Computed values

Formula	System	Functional	Remark	Result
α-cristobalite SiO2(101) with 4.9 single silanols per nm²	C atom (in C7H13HfN2; bonded to 3 H and N; one of 2 alike) of the adsorbed product of the step O-Hf(C5H5)(NMe2)2* + NH3 → O-Hf(C5H5)(NH2)(NMe2)* + HNMe2 (earlier: HfCp(NMe2)3 binds at O-H and loses NMe2 as HNMe2), coverage 0.61 per nm²	r²SCAN on r²SCAN+rVV10 geometries	the product may have lower forms	ground-state QTAIM charge of C 0.42 e; final-state partial charge on C from Bader analysis, including the charge of the core hole -0.75 e; increase in the adsorbate's Bader electron population with the core hole (an overestimate of the charge transfer) 0.10
the gas-phase reaction Al(N(CH3)2)(CH3)2 → Al(CH3) + N(CH3)3	-	optB88-vdW//PBE0-D3(BJ)	not checked against measurements	enthalpy change for the reaction at 298 K 247.2 kJ/mol
silicon	substitutional indium atom (In_Si), charge 0, spin 1/2, about Cs symmetry, nucleus: Si with 4 Si at 2.35 to 2.36 Å, 6.14 Å from the atom with the most spin, mean of 2 alike	DD-PBE0 on HSE06 geometries	the cell is far too small for this state	spin-up minus spin-down electron count in the atom's Voronoi cell 0.019 electrons
clean Cu(111)	reaction [C4H9S]* + Zr(NMe2)4 → NMe2* + [C4H9S]Zr(NMe2)3 (Zr(NMe2)4 = tetrakis(dimethylamido)zirconium) at a full inhibitor layer of butanethiol (bound by BuSH → C4H9S* + ½ H2; 6.1 per nm²), less one molecule per cell,, 1.48 nm² supercell, gas pressure 10 Pa	transition-state theory on r²SCAN+rVV10	not checked against measurements; a higher saddle may lie on the way; a surface atom is drawn up, over an unknown barrier; an inhibitor lifts off the surface, over an unknown barrier; from a constrained structure, not a true saddle; the true top may be higher; with estimated vibrations	log10 of the prefactor of the reaction from the adsorbed state in s⁻¹ at 250 °C 10.7; log10[k(250 °C)/s⁻¹] for the adsorbed precursor state reacting -18.1